Calculated properties

Compound & Symmetry & System & Functional & Remark & Result \\
\hline
Fe-doped monoclinic Hf0.5Zr0.5O2 (P21/c) with Fe on 12.5% of cation sites and charge-compensating vacancies on 3.12% of O sites & - & zero pressure, one Hf14Zr14Fe4O62 SQS & r2SCAN+rVV10 & - & density 7.533 g/cm³; effective polar phonon frequency 341 cm-1 \\
the gas-phase dissociation SOCl⁻ → SCl⁻ + O & - & - & ωB97M-V//ωB97X-D3(BJ) & not checked against measurements; a ground state's spin is unsure & dissociation energy at 0 K 4.10 eV \\
H-capped (2×2) InP(001) & - & reaction InCl(g) → InCl* (adsorption of a growth species), one H on each dimer, 1.39 nm² cell & HSE06-D3(BJ)//r2SCAN+rVV10 & not checked against measurements & adsorption energy (negative if bound) -1.20 eV \\
amorphous In-Ga oxide (In:Ga = 1:1) & - & O atom (of those within 4 Å) whose 1s level changes most at an O vacancy (charge +2) & r2SCAN with a full core hole & such values missed their lab check; a learned potential made the glass; some sites include a lasting rearrangement of the glass & shift of the centroid of the O K-edge absorption (relative to the same atom without the defect, mean over 16 sites) -0.01 eV; shift of the centroid of the O K-edge absorption (relative to the same atom without the defect, lowest of 16 sites) -0.56 eV; shift of the centroid of the O K-edge absorption (relative to the same atom without the defect, highest of 16 sites) 0.61 eV; scatter (1σ) of the shift of the centroid of the O K-edge absorption (over 16 sites) 0.32 eV; shift of the centroid of the O K-edge absorption (relative to the same atom without the defect, mean over the 4 sites where it's bonded to 2 In and 1 Ga) 0.04 eV; shift of the centroid of the O K-edge absorption (relative to the same atom without the defect, mean over the 6 sites where it's bonded to 1 In and 2 Ga) 0.10 eV \\
single Si vacancy in the near-interface region of SiO2 on (110)-oriented Si & - & 1.0 Å into Si from interface 1, site bonded to 1 O and 3 Si & DFT-HSE06 & one site in one model & net spin moment (charge state +1) 1 μB; shortest distance across the vacancy, O-Si (charge state +1) 1.64 Å; largest Hirshfeld spin of one atom, on Si (charge state +1) 0.54 μB \\
the gas-phase dissociation Hf(NMe2)3(OMe) → Hf(NMe2)2(OMe) + NMe2 & - & - & PBE0-D3(BJ)//ωB97X-D3(BJ) & not checked against measurements & bond dissociation energy at 0 K 3.90 eV \\
TiC & #225 & Au replacing C & optB86b-vdW on r2SCAN geometries & not checked against measurements & solution energy (against bulk Au and diamond) 4.80 eV \\
rutile SnO2 & - & N replacing O & G0W0 from r2SCAN + r2SCAN relaxation energies & the host's gap may be too narrow; the carriers probably lie mostly on the host's atoms; not converged with the cell's size; not checked against measurements & transition level above valence band (0/-1) 2.88 eV \\
reaction cyclo[CH2CH2CH2CH2CH2CH]* → cyclo[CH2CH2CH2CH2CHCH]* + H* on Al-terminated γ-TiAl(110) & - & - & optB88-vdW//rev-vdW-DF2 & the same calculation in rev-vdW-DF2 missed its lab check & activation barrier from the adsorbed reactant 1.09 eV \\
the reaction WCl5* → WCl4* + Cl* on Si-terminated tetragonal WSi2(112) precovered with 14.5 Si per nm² & - & 1.24 nm² cell & optB88-vdW//rev-vdW-DF2 & the same calculation in rev-vdW-DF2 missed its lab check on clean surfaces' barriers; the search may have missed a lower arrangement of the layer & activation barrier from the adsorbed reactant 0.17 eV; energy of the transition state relative to the gas-phase reactant -2.75 eV; energy of the transition state less that on the clean surface, both relative to the gas 0.05 eV \\
Pt & #225 & interstitial O diffusion & PBEsol on rescaled r2SCAN geometries & the same calculation in r2SCAN missed its lab check on diffusivities; run without spin, though r2SCAN would give the crystal moments & migration barrier for diffusion in three dimensions (without zero-point energy) 1.58 eV; migration barrier for diffusion in three dimensions (with zero-point energy from r2SCAN) 1.55 eV \\
otherwise Cl-covered Si(001)-2×1 & - & reaction C2H4(g) → C2H4* (addition to dangling bonds; one C atom bonds to each site) at the two atoms of one dimer (bare Ge and bare Ge), 2.36 nm² cell & ωB97M-V//r2SCAN+rVV10 with a CCSD(T) cluster correction & not checked against measurements & adsorption energy before reaction (negative if bound) -0.97 eV; reaction energy (from the separated reactants to the product) -1.75 eV \\
N + Hf system (two neutral atoms in free space) & - & lowest-energy state found, with respect to the isolated atoms & scalar-relativistic CCSD(T) & not checked against measurements & interaction energy (0.5 Å apart) 750.3 eV; interaction energy (0.6 Å apart) 413.2 eV; interaction energy (0.7 Å apart) 232.1 eV \\
[Mn(C3H4N2)(OH)(H2O)4]⁺ dissolved in water & - & octahedral, sextet, ligand bound by 1 ring N, protonated at ring N; ligand, in any protonation state: pyrazole & B3LYP-D4/C-PCM with no outer waters & - & bond length from Mn to the ligand's ring N 2.225 Å; bond length from Mn to hydroxide 2.053 Å; shortest bond length from Mn to water 2.275 Å; longest bond length from Mn to water 2.284 Å \\
clean copper (111) surface & - & reaction HfCp(NMe2)3 → C11H22HfN3* + H* (by C-H scission; HfCp(NMe2)3 = (cyclopentadienyl)tris(dimethylamido)hafnium), supercell area of 0.88 nm² & RPBE//r2SCAN+rVV10 & r2SCAN+rVV10 missed its lab check on barriers & transition-state energy (relative to the separated reactants) 1.37 eV \\
gas-phase reaction MoF2Cl3 → MoFCl3 + F & - & - & a collision-limit estimate on CCSD(T)//PBE0-D3(BJ) & not checked against measurements & log10 of an upper bound on the high-pressure rate constant in s⁻¹ (200 °C) -19.5; log10 of an upper bound on the high-pressure rate constant in s⁻¹ (300 °C) -13.1; log10 of an upper bound on the high-pressure rate constant in s⁻¹ (400 °C) -8.6 \\
orthorhombic Pca2_1 ZrO2 with Y and Ti on 12.5% and 6.25% of the cation sites and compensating V_O on 3.12% of the O sites & - & fully relaxed, one Zr26Y4Ti2O62 SQS, lowest unconstrained polarization switching pathway found for 32 f.u. & r2SCAN+rVV10 & not checked against measurements; the polar phase is strongly distorted & switching barrier 55.8 meV per formula unit \\
bare W(110) substrate & - & ordered monolayer of the carboxylic acid C12H24O2 (R-COOH → RCOO* + ½ H2, R = undecyl), molecules packed at 4.04 per nm², 2 to a cell & BEEF-vdW on rev-vdW-DF2 geometries & this kind of calculation missed its lab check; such changes were mostly too negative & change in work function on coating -1.85 eV \\
fifth transition state in the aqueous cleavage of the Ti-O bond of Ti(OH)3-OTi(OH)3 (a cluster model of TiO2) by H2PO4⁻ & - & 3 further explicit waters, etchant at 1 mol/L, a path on which the metal first binds the new group; at this point: Ti-O breaks & ωB97M-V/SMD//B3LYP-D4 & - & Ti-O Wiberg bond order (bond to the leaving group) 0.05; intrinsic atomic orbital charge on the central Ti 1.50 e; intrinsic atomic orbital charge on the leaving O -0.78 e \\
a free-standing (001) film of 8 cation layers cut from polar orthorhombic (Pca21) HfO2 & - & polar axis c, bare, faces named by its polarization as cut & HSE06 on r2SCAN+rVV10 geometries & not checked against measurements & energy of the crystal that it was cut from relative to the bulk monoclinic (P21/c) phase 72.4 meV per cation \\
the gas-phase dissociative ionization e⁻ + SbO2(OH) → SbO(OH)⁺ + O + 2 e⁻ & - & - & CCSD(T)//ωB97X-D3(BJ) & not checked against measurements & thermochemical threshold energy at 0 K 12.23 eV \\
GaInZnO4 & #160 & As replacing In, ordered approximant, 1×10²⁶ neutral defects/m³ & r2SCAN + T-matrix and Boltzmann transport & this method missed its lab check; the real, disordered material conducts heat much less well & mean phonon-defect scattering rate (0.5 THz) 0.017 ns⁻¹; mean phonon-defect scattering rate (1 THz) 0.25 ns⁻¹; mean phonon-defect scattering rate (1.5 THz) 1.4 ns⁻¹; mean phonon-defect scattering rate (2 THz) 4.8 ns⁻¹; mean phonon-defect scattering rate (3 THz) 59 ns⁻¹; mean phonon-defect scattering rate (4 THz) 64 ns⁻¹ \\
amorphous SiO2 with 1.4 free OH per nm² & - & ligand transfer O* + CCl4 → O-CCl3* + Cl*, which hands Cl to a top Si atom (originally bonded to 4 O), cell area 1.45 nm² & RPBE//r2SCAN+rVV10 & not checked against measurements; one patch of a glass that a learned potential made; the site is in a strained three-membered ring; the surface is metastable, as it has a lower form & adsorption energy before reaction (negative if bound) 0.35 eV; reaction energy (from the separated reactants to the product) -0.40 eV \\
β-phase Si3N4 (0001) surface functionalized with NH2 at 6.0 groups/nm² and NH at 6.0 groups/nm² & - & etch step (*N)2(*NH)SiH + H2O(g) → (*N)2(*NH)Si(OH) + H2(g) (H2O replacing H), in-plane cell area of 1.50 nm² & HSE06-D3(BJ)//r2SCAN+rVV10 with a CCSD(T) cluster correction & not checked against measurements & adsorption energy before reaction (negative if bound) -0.56 eV; reaction energy (from the separated reactants to the separated products) -1.30 eV; reaction energy (from the separated reactants to the adsorbed products, before desorption) -1.38 eV; desorption energy of the gaseous product 0.08 eV \\
Cu2O(100) with 5.6 bridging OH per nm² (a model of copper's native oxide) & - & reaction O-H* + AlMe3 → O-AlMe2* + CH4 (AlMe3 = trimethylaluminium), 1.43 nm² cell & optB88-vdW//r2SCAN+rVV10 & r2SCAN+rVV10 missed its lab check on barriers & activation barrier (from the adsorbed state) 0.48 eV; transition-state energy (relative to the separated reactants) -0.83 eV \\
TaN(001)/amorphous Al2O3/TaN(001) with an excess of 4.8 O atoms nm⁻² & - & Ta atom (bonded to 6 N at 2.15 to 2.27 Å; 4.4 Å into the electrode from the electrode's outer plane) in a stack & PBEsol ΔSCF on r2SCAN geometries & atoms' shifts narrowly missed their lab check; one small model of the interface; the stack has a lower, rebuilt form & difference of the Ta 4f binding energy from that of gaseous TaF5 (the solid's counted from the Fermi level, and the gas's from the vacuum level) -11.27 eV; core-level Ta 4f binding-energy shift (relative to the mean line inside the electrode) 0.01 eV; initial-state part of the Ta 4f shift (relative to the mean line inside the electrode) 0.01 eV; final-state (screening) part of the Ta 4f shift (relative to the mean line inside the electrode) 0.00 eV \\
hexagonal wurtzite GaN with a cation-site Be fraction of 2.08% and an anion-site O fraction of 2.08% & - & zero pressure, one Ga47BeN47O SQS & DFT-PBEsol & the same calculation in r2SCAN+rVV10 missed its lab check & optical permittivity perpendicular to c 5.79; optical permittivity along c 5.96 \\
anti-aligned SnS2-on-GaSe bilayer in the AbbA AcB registry & - & stacking listed bottom to top, anions in uppercase, layers strained to a common in-plane lattice constant & rev-vdW-DF2 & not checked against measurements; sensitive to the choice of valence shells & energy relative to AbbA BaC stacking 74.16 meV per unit cell; interlayer spacing between the facing atomic planes 3.770 Å \\
the gas-phase reaction GeH3(OH) → GeH3 + OH & - & - & a collision-limit estimate on r2SCAN-D4//PBE0-D3(BJ) & not checked against measurements & log10 of an upper bound on the high-pressure rate constant in s⁻¹ (200 °C) -26.6; log10 of an upper bound on the high-pressure rate constant in s⁻¹ (300 °C) -19.0; log10 of an upper bound on the high-pressure rate constant in s⁻¹ (400 °C) -13.6 \\
wurtzite ZnO with Li on 8.33% of the cation sites and In on 8.33% of the cation sites & - & stress-free, one quasi-random Zn40Li4In4O48 cell, uniform polarization reversal through the layered hexagonal structure & DFT-r2SCAN & the same calculation in r2SCAN+rVV10 missed its lab check; real films switch at far lower fields & intrinsic coercive field from the path's steepest slope (forward) 12.6 MV/cm; intrinsic coercive field from the path's steepest slope (backward) 11.6 MV/cm \\
hydrogenated silicon-rich silicon nitride (SRN, a-SiN:H, H atomic fraction 13%) represented by Si52N56H16 & - & one H2O molecule & rev-vdW-DF2 on r2SCAN+rVV10 geometries & not checked against measurements; the glass is a bond-switching model; for the intact gas, which may also react with the glass; may be too low, as a cell with no path isn't counted & barrier to permeation (highest point of the easiest path through the glass, relative to the free gas, median from one cell) 4.20 eV; barrier to diffusion (highest point of the easiest path through the glass, relative to the lowest site, median from one cell) 4.74 eV \\
AlTi3 & #194 & randomly distributed Ti_Al substitutional defects, Al-site fraction 25%, overall site fraction 6.2/100, no phonons, direction-averaged & PBEsol + Kubo-Greenwood & not checked against measurements; unreliable and perhaps mostly an artifact, as the method gives even the perfect crystal a sizable resistivity; the host has few or slow carriers, so it may be off severalfold & residual resistivity 151 μΩ cm; residual resistivity per defect concentration 24 μΩ cm per % of sites \\